Relaxed structures from a DFT study of interstitial Cu at the Cd core of the Frank partial of interstitial type in CdTe (F-43m)

They can include metastable forms and reference structures, such as a clean host or a free molecule. Learned potentials proposed many of the starting structures, and made any amorphous part.

The defect in the dipole's cell (Cd312CuTe312, charge -1), relaxed in r2SCAN:
625
Lattice="24.1519 -24.6526 0.0031 23.9229 24.6526 -0.1369 0 0 18.5481" pbc="T T T"
Cd 33.61 0.38 -0.062
Cd 41.67 2.23 -0.109
Te 33.557 3.347 -0.074
Te 19.869 7.137 -0.056
Te 28.046 7.093 -0.077
Cd 22.592 8.01 -0.067
Cd 30.711 8.125 -0.091
Cd 38.497 9.311 -0.114
Te 22.679 10.865 -0.087
Te 30.761 10.998 -0.108
Cd 25.371 11.794 -0.097
Cd 17.417 12.187 -0.072
Cd 33.289 12.339 -0.114
Cd 28.079 15.635 -0.121
Cd 27.935 -18.429 -0.025
Te 27.934 -15.613 -0.022
Cd 30.626 -14.76 -0.018
Cd 22.646 -14.659 -0.023
Te 14.688 -12.51 0.021
Te 30.636 -11.944 -0.023
Te 22.643 -11.829 -0.02
Cd 17.26 -11.251 0
Cd 33.407 -11.346 -0.023
Cd 25.312 -10.846 -0.025
Te 9.506 -9.477 0.01
Te 33.364 -8.493 -0.03
Te 17.362 -8.409 -0.001
Cd 12.054 -8.162 0.031
Te 25.349 -8.008 -0.027
Cd 36.144 -7.97 -0.029
Cd 19.941 -7.162 -0.016
Cd 28.054 -7.102 -0.028
Cd 6.769 -5.103 0.019
Te 36.08 -5.089 -0.003
Te 19.968 -4.304 -0.016
Te 28.119 -4.253 -0.03
Cd 30.863 -3.424 -0.028
Cd 22.645 -3.305 -0.025
Te 6.718 -2.283 0.002
Te 30.893 -0.534 -0.01
Te 22.624 -0.449 -0.03
Cd 17.06 0.316 -0.024
Cd 25.346 0.459 -0.025
Te 17.02 3.322 0.028
Te 25.315 3.314 -0.046
Cd 28.036 4.232 -0.049
Cd 19.747 4.251 -0.028
Cd 35.809 5.129 -0.028
Te 11.863 8.553 0.032
Cd 14.705 8.768 -0.023
Te 14.643 11.638 -0.042
Te 12.224 -5.337 0.056
Cd 11.834 5.794 0.294
Cd 37.835 2.06 0.874
Te 8.084 1.557 2.014
Te 43.121 -2.345 2.128
Cd 40.501 -1.392 2.097
Cd 13.679 -1.042 2.102
Cd 45.519 2.401 2.149
Te 40.239 -5.8 2.178
Cd 42.992 -5.157 2.177
Te 16.008 -4.685 2.246
Cd 8.068 -1.24 2.229
Te 40.306 1.395 2.195
Cd 5.385 2.397 2.18
Te 12.858 4.104 2.241
Te 37.378 4.479 2.229
Cd 39.925 5.754 2.153
Te 32.104 7.201 2.221
Cd 26.668 8.017 2.243
Cd 34.55 8.7 2.201
Te 26.731 10.871 2.221
Te 18.648 11.075 2.247
Te 34.688 11.542 2.203
Cd 21.376 11.861 2.233
Cd 29.392 11.902 2.212
Te 21.415 14.702 2.209
Te 29.456 14.756 2.196
Cd 24.104 15.601 2.201
Cd 16.089 16.031 2.219
Cd 32.043 15.961 2.201
Te 24.11 18.436 2.179
Cd 26.761 19.418 2.183
Cd 24.132 23.226 2.161
Te 24.22 -23.256 2.278
Te 21.399 -19.441 2.304
Cd 24.024 -18.416 2.296
Te 16.017 -16.082 2.319
Te 31.93 -15.748 2.289
Te 23.973 -15.593 2.299
Cd 18.613 -14.908 2.308
Cd 26.632 -14.622 2.291
Te 34.695 -12.353 2.318
Te 18.661 -12.076 2.311
Te 26.647 -11.795 2.295
Cd 13.289 -11.748 2.347
Cd 21.273 -10.927 2.298
Cd 29.351 -10.915 2.293
Te 37.438 -9.059 2.283
Te 21.317 -8.082 2.297
Te 29.389 -8.08 2.289
Cd 15.947 -7.54 2.287
Cd 32.143 -7.332 2.285
Cd 23.989 -7.079 2.293
Te 8.226 -5.861 2.313
Te 32.195 -4.46 2.285
Te 24.037 -4.231 2.287
Cd 34.98 -3.748 2.315
Cd 18.565 -3.396 2.303
Cd 26.746 -3.313 2.288
Te 2.846 -2.399 2.321
Te 35.034 -0.796 2.265
Te 18.506 -0.514 2.301
Te 26.768 -0.458 2.287
Cd 29.499 0.434 2.31
Cd 21.21 0.47 2.283
Te 21.169 3.332 2.288
Te 29.452 3.304 2.266
Cd 23.908 4.223 2.276
Cd 32.143 4.296 2.252
Cd 15.649 4.582 2.27
Te 5.056 5.207 2.274
Cd 7.705 6.098 2.28
Te 23.965 7.079 2.252
Te 15.844 7.501 2.282
Cd 18.596 8.213 2.264
Cd 13.353 12.73 2.277
Te 13.428 -8.912 2.369
Cd 10.802 -4.6 2.37
Cd 10.547 9.476 2.381
Te 10.877 -1.764 2.463
Cd 37.088 0.057 4.119
Te 39.044 -2.05 4.405
Cd 38.912 -4.847 4.505
Cd 44.385 -1.417 4.462
Te 4.016 1.443 4.483
Te 44.272 1.392 4.453
Cd 41.622 2.296 4.538
Cd 8.982 2.362 4.545
Te 41.381 5.088 4.478
Cd 11.795 5.468 4.46
Te 35.981 7.898 4.494
Cd 30.721 8.12 4.542
Cd 38.501 9.27 4.502
Te 30.763 10.994 4.53
Cd 25.375 11.798 4.538
Cd 33.297 12.324 4.532
Te 25.431 14.645 4.518
Te 17.375 14.996 4.538
Cd 28.09 15.647 4.513
Cd 20.118 15.698 4.525
Te 20.131 18.521 4.495
Te 28.11 18.488 4.492
Cd 22.812 19.414 4.496
Te 22.861 22.245 4.474
Cd 25.523 -22.238 4.551
Te 25.308 -19.414 4.606
Cd 20.077 -18.521 4.623
Cd 27.945 -18.438 4.596
Te 20.013 -15.711 4.628
Te 27.93 -15.619 4.603
Cd 30.617 -14.76 4.588
Cd 22.644 -14.651 4.618
Te 14.704 -12.543 4.645
Te 30.636 -11.943 4.608
Te 22.641 -11.822 4.62
Cd 33.399 -11.31 4.632
Cd 17.255 -11.237 4.617
Cd 25.312 -10.845 4.614
Te 33.367 -8.468 4.609
Te 17.345 -8.392 4.603
Te 25.35 -8.007 4.612
Cd 36.149 -7.946 4.598
Cd 19.937 -7.177 4.614
Cd 28.056 -7.103 4.608
Cd 6.8 -5.071 4.609
Te 36.091 -5.068 4.614
Te 19.977 -4.319 4.601
Te 28.118 -4.254 4.607
Cd 14.692 -3.939 4.637
Cd 30.862 -3.427 4.599
Cd 22.65 -3.307 4.601
Te 6.839 -2.241 4.572
Cd 4.157 -1.375 4.61
Te 22.634 -0.451 4.592
Te 30.905 -0.538 4.621
Cd 17.107 0.414 4.627
Cd 33.635 0.368 4.556
Cd 25.356 0.458 4.6
Te 25.323 3.313 4.593
Te 33.552 3.332 4.573
Te 16.973 3.363 4.588
Cd 28.046 4.231 4.586
Cd 19.729 4.251 4.596
Cd 35.855 5.041 4.599
Te 8.98 5.167 4.603
Te 19.869 7.137 4.585
Te 28.052 7.092 4.559
Cd 22.594 8.009 4.572
Te 11.846 8.315 4.633
Cd 14.656 8.731 4.586
Te 22.684 10.865 4.551
Te 14.606 11.597 4.595
Cd 17.383 12.159 4.561
Te 9.506 -9.487 4.661
Cd 12.028 -8.12 4.688
Te 14.586 -1.084 4.691
Te 12.137 -5.287 4.757
Te 11.722 1.765 4.957
Cd 11.563 -1.091 5.089
Cd 37.73 1.999 5.819
Cd 40.49 -1.372 6.714
Cd 45.559 2.383 6.748
Te 40.242 -5.813 6.821
Cd 42.99 -5.155 6.817
Te 43.109 -2.345 6.781
Te 7.678 1.4 6.808
Cd 39.978 5.785 6.809
Cd 34.581 8.651 6.828
Te 34.701 11.5 6.837
Cd 29.389 11.899 6.846
Te 21.415 14.701 6.843
Te 29.448 14.753 6.834
Cd 24.105 15.602 6.833
Cd 32.026 15.974 6.833
Te 24.124 18.438 6.808
Cd 26.778 19.424 6.806
Cd 24.154 23.245 6.771
Te 24.283 -23.236 6.887
Te 21.396 -19.456 6.934
Te 29.211 -19.398 6.926
Cd 24.018 -18.427 6.92
Te 31.913 -15.71 6.919
Te 23.974 -15.604 6.931
Cd 18.611 -14.883 6.941
Cd 26.636 -14.643 6.927
Te 34.698 -12.399 6.927
Te 18.65 -12.053 6.941
Te 26.638 -11.814 6.931
Cd 21.269 -10.921 6.938
Cd 29.34 -10.944 6.929
Te 37.43 -9.063 6.911
Te 21.31 -8.077 6.936
Te 29.367 -8.108 6.928
Cd 15.976 -7.608 6.95
Cd 32.117 -7.367 6.932
Cd 23.983 -7.076 6.927
Te 16.094 -4.759 6.936
Te 32.145 -4.503 6.924
Te 24.025 -4.228 6.925
Cd 18.611 -3.383 6.92
Cd 26.735 -3.314 6.922
Te 2.871 -2.389 6.91
Te 18.55 -0.508 6.92
Te 26.759 -0.46 6.922
Cd 29.492 0.427 6.931
Cd 21.24 0.475 6.91
Te 40.365 1.416 6.864
Cd 5.075 2.447 6.883
Te 21.161 3.337 6.914
Te 29.451 3.297 6.906
Cd 23.9 4.224 6.905
Cd 32.14 4.292 6.888
Te 37.411 4.555 6.915
Cd 7.723 6.151 6.911
Te 23.968 7.079 6.889
Te 32.109 7.193 6.86
Te 15.819 7.489 6.92
Cd 26.671 8.016 6.875
Cd 18.588 8.213 6.9
Cd 10.55 9.411 6.923
Te 26.729 10.869 6.858
Te 18.64 11.073 6.881
Cd 21.372 11.86 6.866
Cd 13.347 12.728 6.914
Cd 16.083 16.018 6.857
Te 16.017 -16.055 6.965
Cd 13.297 -11.78 6.96
Te 13.443 -8.946 6.978
Te 8.165 -5.85 6.958
Cd 34.933 -3.858 6.96
Cd 8.082 -1.409 6.959
Te 34.862 -0.922 6.953
Cd 15.911 4.538 6.979
Cd 10.697 -4.525 7.089
Te 12.984 4.708 7.109
Te 10.754 -1.757 7.603
Te 12.008 2.115 7.677
Cd 37.001 -0.022 8.616
Te 14.545 -0.921 8.826
Cd 9.231 2.52 8.811
Te 39.016 -2.048 9.025
Cd 38.906 -4.848 9.131
Cd 44.42 -1.421 9.088
Te 44.341 1.39 9.086
Te 41.407 5.082 9.133
Cd 38.492 9.287 9.145
Cd 33.296 12.325 9.142
Te 20.144 18.535 9.132
Te 28.077 18.474 9.137
Cd 22.829 19.419 9.125
Te 22.898 22.25 9.095
Cd 25.454 -22.228 9.248
Te 25.292 -19.406 9.245
Cd 27.931 -18.433 9.246
Cd 22.649 -14.655 9.25
Te 30.633 -11.951 9.25
Cd 33.405 -11.356 9.249
Cd 25.31 -10.849 9.248
Te 33.364 -8.505 9.241
Te 25.34 -8.012 9.246
Cd 36.145 -7.977 9.238
Cd 28.045 -7.112 9.243
Te 28.101 -4.264 9.242
Cd 14.671 -3.762 9.165
Cd 30.843 -3.441 9.239
Cd 22.643 -3.307 9.246
Te 22.623 -0.451 9.24
Cd 17.061 0.314 9.248
Cd 33.565 0.346 9.226
Cd 25.346 0.456 9.238
Te 3.935 1.43 9.234
Cd 41.702 2.288 9.174
Te 25.314 3.311 9.225
Te 33.545 3.318 9.218
Cd 19.747 4.25 9.244
Cd 28.035 4.229 9.216
Te 9.058 5.26 9.221
Te 19.868 7.136 9.217
Te 28.05 7.09 9.195
Te 35.98 7.888 9.165
Cd 22.591 8.009 9.204
Cd 30.717 8.121 9.172
Cd 14.704 8.768 9.25
Te 22.678 10.864 9.186
Te 30.763 10.994 9.163
Te 14.641 11.637 9.229
Cd 25.369 11.794 9.174
Cd 17.417 12.184 9.204
Te 25.418 14.639 9.156
Te 17.392 15.017 9.177
Cd 28.076 15.636 9.151
Cd 20.136 15.713 9.161
Cd 20.096 -18.512 9.257
Te 20.015 -15.704 9.256
Te 27.931 -15.617 9.251
Cd 30.624 -14.766 9.255
Te 14.688 -12.529 9.292
Te 22.639 -11.827 9.253
Cd 17.255 -11.259 9.271
Te 9.509 -9.489 9.278
Te 17.361 -8.415 9.272
Cd 12.055 -8.167 9.301
Cd 19.939 -7.165 9.255
Te 12.225 -5.342 9.328
Cd 6.766 -5.1 9.29
Te 36.09 -5.104 9.262
Te 19.967 -4.307 9.256
Te 6.715 -2.281 9.276
Cd 4.056 -1.389 9.264
Te 30.851 -0.552 9.272
Te 17.019 3.32 9.301
Cd 35.837 5.034 9.25
Te 11.862 8.553 9.305
Cd 11.832 5.794 9.569
Cd 37.733 1.995 10.199
Cd 40.494 -1.349 11.305
Te 8.084 1.558 11.288
Te 43.106 -2.336 11.397
Cd 13.678 -1.037 11.372
Te 40.315 1.435 11.449
Cd 45.522 2.394 11.427
Cd 39.983 5.784 11.447
Cd 24.129 23.224 11.436
Te 40.24 -5.802 11.454
Cd 42.991 -5.148 11.45
Te 16.009 -4.687 11.519
Cd 8.068 -1.239 11.502
Cd 5.383 2.396 11.454
Te 29.438 3.3 11.543
Te 12.858 4.104 11.515
Cd 23.906 4.221 11.547
Cd 32.121 4.297 11.516
Cd 15.648 4.582 11.544
Te 5.054 5.207 11.547
Te 23.963 7.077 11.524
Te 32.099 7.2 11.497
Cd 26.665 8.017 11.509
Cd 18.596 8.213 11.538
Cd 34.543 8.7 11.451
Te 26.73 10.87 11.492
Te 18.647 11.075 11.523
Te 34.687 11.539 11.471
Cd 21.376 11.862 11.507
Cd 29.389 11.903 11.478
Cd 13.352 12.724 11.55
Te 21.414 14.702 11.483
Te 29.455 14.757 11.466
Cd 24.104 15.602 11.476
Cd 16.087 16.027 11.493
Cd 32.042 15.963 11.461
Te 24.109 18.437 11.453
Cd 26.761 19.418 11.457
Te 24.224 -23.258 11.557
Te 21.403 -19.445 11.576
Cd 24.028 -18.421 11.57
Te 16.017 -16.061 11.596
Te 31.928 -15.751 11.563
Te 23.97 -15.598 11.572
Cd 18.622 -14.9 11.581
Cd 26.628 -14.633 11.565
Te 34.694 -12.356 11.593
Te 18.658 -12.071 11.586
Cd 13.291 -11.752 11.613
Te 26.636 -11.807 11.568
Cd 21.272 -10.926 11.573
Cd 29.339 -10.938 11.567
Te 37.437 -9.065 11.554
Te 13.429 -8.915 11.64
Te 21.312 -8.082 11.572
Te 29.363 -8.105 11.564
Cd 15.947 -7.542 11.56
Cd 32.117 -7.382 11.557
Cd 23.984 -7.082 11.567
Te 8.226 -5.86 11.581
Cd 10.803 -4.599 11.64
Te 32.135 -4.515 11.558
Te 24.027 -4.234 11.561
Cd 34.916 -3.865 11.583
Cd 18.566 -3.397 11.576
Cd 26.735 -3.319 11.562
Te 2.844 -2.399 11.597
Te 34.885 -0.934 11.578
Te 18.507 -0.515 11.575
Te 26.744 -0.465 11.562
Cd 29.466 0.431 11.583
Cd 21.211 0.468 11.555
Te 21.168 3.331 11.561
Te 37.429 4.479 11.587
Cd 7.703 6.095 11.554
Te 15.844 7.501 11.556
Te 10.877 -1.764 11.734
Cd 10.546 9.472 11.656
Cd 37.049 -0.19 13.3
Te 39.11 -2.051 13.682
Cd 44.377 -1.415 13.725
Te 44.275 1.395 13.74
Cd 11.795 5.468 13.735
Te 22.854 22.247 13.749
Cd 25.526 -22.238 13.828
Cd 38.891 -4.86 13.764
Te 6.841 -2.242 13.846
Cd 33.569 0.33 13.839
Te 4.019 1.442 13.758
Cd 41.638 2.327 13.759
Cd 8.982 2.363 13.819
Te 33.537 3.326 13.846
Te 41.407 5.111 13.776
Cd 35.715 5.172 13.821
Te 28.043 7.094 13.831
Cd 22.594 8.008 13.844
Te 35.961 7.968 13.791
Cd 30.706 8.129 13.81
Cd 38.528 9.29 13.788
Te 22.685 10.865 13.824
Te 30.758 11 13.8
Cd 25.376 11.798 13.811
Cd 17.383 12.16 13.836
Cd 33.285 12.341 13.786
Te 25.433 14.645 13.791
Te 17.375 14.998 13.813
Cd 28.092 15.647 13.786
Cd 20.119 15.7 13.799
Te 20.13 18.525 13.767
Te 28.112 18.488 13.765
Cd 22.813 19.415 13.771
Te 25.31 -19.415 13.882
Cd 20.115 -18.511 13.902
Cd 27.948 -18.439 13.872
Te 20.018 -15.704 13.903
Te 27.929 -15.621 13.878
Cd 30.617 -14.764 13.864
Cd 22.65 -14.648 13.892
Te 14.7 -12.528 13.923
Te 30.634 -11.947 13.884
Te 22.639 -11.821 13.895
Cd 33.398 -11.318 13.909
Cd 17.257 -11.231 13.895
Cd 25.311 -10.847 13.889
Te 9.502 -9.474 13.927
Te 33.365 -8.476 13.886
Te 17.343 -8.388 13.879
Te 25.343 -8.01 13.888
Cd 36.151 -7.971 13.875
Cd 19.937 -7.177 13.891
Cd 28.049 -7.11 13.885
Cd 6.803 -5.072 13.88
Te 36.086 -5.09 13.894
Te 19.975 -4.319 13.877
Te 28.102 -4.261 13.884
Cd 14.693 -3.937 13.909
Cd 30.845 -3.441 13.877
Cd 22.648 -3.308 13.878
Cd 4.159 -1.376 13.883
Te 22.627 -0.453 13.869
Te 30.853 -0.549 13.906
Cd 17.108 0.415 13.9
Cd 25.347 0.457 13.881
Te 25.315 3.312 13.868
Te 16.973 3.363 13.862
Cd 28.033 4.234 13.86
Cd 19.729 4.251 13.87
Te 8.98 5.167 13.877
Te 19.869 7.136 13.859
Te 11.846 8.315 13.908
Cd 14.656 8.731 13.861
Te 14.607 11.597 13.871
Cd 12.029 -8.116 13.956
Te 12.138 -5.284 14.028
Te 14.587 -1.081 13.961
Cd 37.46 2.346 14.078
Te 11.722 1.766 14.232
Cd 11.562 -1.091 14.36
Cd 45.566 2.386 16.035
Cd 24.155 23.244 16.043
Te 40.238 -5.802 16.085
Cd 42.993 -5.158 16.092
Te 43.116 -2.344 16.058
Cd 40.489 -1.417 16.064
Te 7.679 1.4 16.082
Te 40.365 1.388 16.078
Te 37.39 4.581 16.142
Cd 39.997 5.8 16.102
Te 32.092 7.205 16.13
Cd 34.523 8.715 16.114
Te 26.729 10.871 16.132
Te 34.68 11.55 16.107
Cd 21.374 11.859 16.139
Cd 29.389 11.901 16.121
Te 21.417 14.702 16.115
Te 29.449 14.755 16.108
Cd 24.108 15.601 16.107
Cd 16.085 16.025 16.13
Cd 32.027 15.975 16.107
Te 24.126 18.438 16.081
Cd 26.781 19.423 16.08
Te 24.286 -23.236 16.164
Te 21.407 -19.455 16.218
Te 29.212 -19.397 16.203
Cd 24.029 -18.424 16.199
Te 31.915 -15.709 16.195
Te 23.977 -15.601 16.207
Cd 18.622 -14.88 16.22
Cd 26.639 -14.639 16.202
Te 34.7 -12.397 16.205
Te 18.651 -12.051 16.218
Cd 13.293 -11.764 16.24
Te 26.64 -11.811 16.206
Cd 21.271 -10.92 16.215
Cd 29.343 -10.938 16.204
Te 37.433 -9.062 16.194
Te 21.311 -8.076 16.212
Te 29.372 -8.103 16.202
Cd 15.976 -7.602 16.226
Cd 32.122 -7.358 16.205
Cd 23.983 -7.075 16.205
Te 8.167 -5.848 16.232
Te 16.093 -4.754 16.21
Te 32.154 -4.491 16.197
Te 24.025 -4.228 16.203
Cd 34.943 -3.852 16.232
Cd 18.61 -3.381 16.196
Cd 26.736 -3.314 16.204
Te 2.872 -2.39 16.183
Cd 8.084 -1.41 16.232
Te 34.913 -0.906 16.189
Te 18.548 -0.506 16.196
Te 26.75 -0.459 16.204
Cd 29.477 0.434 16.229
Cd 21.238 0.476 16.189
Cd 5.078 2.448 16.158
Te 21.16 3.338 16.19
Te 29.442 3.303 16.179
Cd 23.898 4.225 16.183
Cd 32.125 4.303 16.172
Cd 7.725 6.152 16.186
Te 23.967 7.08 16.163
Te 15.82 7.49 16.194
Cd 26.668 8.018 16.152
Cd 18.589 8.213 16.174
Cd 10.551 9.412 16.198
Te 18.642 11.073 16.155
Cd 13.349 12.728 16.192
Te 16.021 -16.046 16.254
Te 13.44 -8.932 16.253
Cd 15.911 4.539 16.253
Cd 10.699 -4.524 16.362
Te 12.985 4.707 16.382
Cu 38.117 2.254 16.779
Te 10.756 -1.755 16.876
Te 12.008 2.112 16.952
Cd 37.133 0.006 17.713
Te 14.544 -0.918 18.103
Cd 9.233 2.519 18.086
Cd 38.891 -4.873 18.4
Cd 14.67 -3.759 18.44
Te 39.003 -2.057 18.35
Cd 44.428 -1.421 18.369
Te 44.33 1.388 18.36
Te 41.399 5.039 18.411
Te 35.963 7.963 18.414
Te 25.42 14.639 18.43
Te 17.392 15.02 18.449
Cd 20.138 15.709 18.434
Te 20.146 18.532 18.405
Te 28.079 18.473 18.412
Cd 22.831 19.417 18.399
Te 22.903 22.247 18.368
Cd 25.46 -22.226 18.525
Te 25.297 -19.404 18.524
Cd 20.079 -18.526 18.533
Te 20.013 -15.716 18.534
Cd 4.059 -1.39 18.537
Te 3.938 1.429 18.508
Te 9.059 5.26 18.496
